First-principles data

rutile HfO2(001) surface (P42/mnm), 9.6-Å-thick slab by HSE => theoretical band gap 5.42 eV; vs experiment: bulk HfO2 (phase not stated): band gap = 6.0 eV
MnHg2S3 (I-4m2), S-site As (next to 2 Hg and 2 Mn), 1 out of 12 by GGA-PBEsol => lattice constant a 4.065 Å, lattice constant c 16.88 Å, mean distance from the doped site to its 4 nearest neighbours 2.477 Å, change in volume per atom -0.115 %
GaS, S-site I in a sheet, 1 out of 18 by GGA-PBE => lattice constant a 3.691 Å, height between the outermost atoms 4.958 Å, mean distance from the doped site to its 3 nearest neighbours 2.826 Å, change in area per atom 2.527 %
pyrite-type PdSe2, Se-site S, 1 out of 16 by GGA-PBE => substitution energy 0.20 eV
ordered In0.5Ga0.5Se(110) surface (P4/mmm), 5.8-Å-thick slab by PET-MAD-S 1.6 (machine-learned potential) => surface energy 0.21 J/m2
CdCl2-type CdBr2, 2D slab, layer count 1 by HSEsol => ionization energy 8.09 eV
InBr (Cmcm), (010) surface, 12.1 Å film by PET-MAD-S 1.6 (machine-learned potential) => surface energy 0.09 J/m2
Sc2Ni2Sn (P4/mbm), (100) surface, 3.6 Å film by PW91 => work function 2.76 eV